Computed values

According to hybrid DFT (HSE06), a (0 0 1)-oriented surface of Ca4PbTe5 [I4/mmm] (15.8 Å thin film) has a theoretical band gap Eg of 1.74 eV.